Calculated properties

Crystal & Symmetry & System & Theory & Remark & Result & measured \\
\hline
SrReSi & P4/nmm & - & r2SCAN meta-GGA & - & a-axis lattice constant 4.017 Å; unit cell dimension c 9.086 Å; D$_{calc}$ 6.840 g cm⁻³; average nearest-neighbor distance 2.704 Å; average distance between Re and its 4 nearest neighbours 2.467 Å & - \\
VPt3 & - & (001) film, about 9 Å thick ({0001} on the underlying hexagonal axes), with Pd for the outermost Pt & DFT (PBEsol) & - & WF 5.04 eV & - \\
beta-osmium tetraphosphide & - & - & revM06 & - & theoretical largest energy gap near the Fermi level 3.779 eV; theoretical energy of the lowest unoccupied state relative to the highest occupied state 3.779 eV & band gap = 0.6 eV (h, triclinic, powder, 450 to 500 K, thermal gap, twice the resistivity activation energy, resistivity vs temperature) \\
Rb$_2$RhF$_6$(11$\bar{2}$0) surface & P$\bar{3}$m1 & 8.8 Å film & WC & doubtful: it includes the strain energy of another functional's geometry & surface energy γ 0.34 J m⁻² & - \\